Calculated properties

formula & space group & system & theory & result \\
\hline
monoclinic Cr(SO$_4$)F & #15 & (001) surface, terminated by half a layer of Cr over O & r2SCAN+U & magnetization integrated within the sphere around each topmost Cr atom 2.37 μ_B \\
Co2MnSn & Fm-3m & (110) surface, ending in Co2MnSn over Co2MnSn & r²SCAN & magnetization integrated within the sphere around each topmost Co atom 1.61 μ_B; magnetization integrated within the sphere around each topmost Mn atom 3.62 μ_B \\